DFT results

## La2TiCoO6 (Fm-3m), at 8 GPa
DFT-PBEsol results
remark: doubtful
volume: 11.0 Å³/atom